Crystal  Space group  System  Method  Remark  Result
Mg$_{2}$La$_{3}$YO$_{8}$  Amm2  -  r2SCAN meta-GGA  -  median ħω of optical transitions 8.536 eV
Sr$_{2}$GeS$_{3}$  C2/c  -  rSCAN  -  median ħω of optical transitions 5.127 eV
BNH$_{5}$Br  Cmc2$_{1}$  -  HLE17  -  median ħω of optical transitions 11.14 eV
Ba$_{3}$In$_{2}$O$_{6}$  I4/mmm  -2.4% isotropic strain within the (001) plane  GGA-PBEsol  -  median ħω of optical transitions 7.570 eV; strain energy 13.90 meV/atom; average in-plane stress (tensile positive) -5.419 GPa
double perovskite Ba$_{2}$MgMoO$_{6}$  -  -  GGA-PBEsol  doubtful  median ħω of optical transitions 7.665 eV
BaCaAl$_{4}$O$_{8}$  Pm  -2.25% isotropic strain within the (100) plane  r2SCAN meta-GGA  -  median ħω of optical transitions 12.60 eV; average in-plane stress (tensile positive) -7.205 GPa
orthorhombic silver aluminum oxide  -  -0.5% isotropic strain within the (001) plane  r2SCAN meta-GGA  -  median ħω of optical transitions 8.415 eV; strain energy 0.363 meV/atom; average in-plane stress (tensile positive) -0.749 GPa
HfZrSi$_{2}$C$_{4}$  P3m1  -  GGA-PBEsol  -  median ħω of optical transitions 2.886 eV